At the DFT-PBEsol level, Al5P2AsSb2 [Imm2, orthorhombic] shows a frequency of the lowest Γ-point optical mode (negative values denote imaginary frequencies) of 56.62 cm-1.